Simulation summary

Compound & Space group & Theory & Computed band gap [eV] \\
\hline
HfIrCu & Cmcm & HSE06 & 0.0 \\